compound, case, method, structural energy difference relative to the P-6m2 form [meV atom⁻¹]
6H-SiC, input structure: variant 2 in space group P63mc, rVV10, -1903